First-principles data

| Crystal | Space group | Functional | n_max − n_min | RI |
|---|---|---|---|---|
| Au1 Cs1 Se1 | Cmcm, #63 | r2SCAN, of the electrons alone, at long wavelengths | 0.475 | 2.121 |